Computed values

With DFT (PBEsol), we obtain for LaTi2ScO6 in Cm a mean distance between the scandium site and the 2 closest atoms of 2.096 Å.